B3 C2 Gd2 (space group #65), uniaxial [001] strain of +1.5% | DFT (r2SCAN) | net moment: 2.07 μB/atom
Cl6 In2 Rb1 Ti1 (space group #146) | WC | net moment: 0.10 μB/atom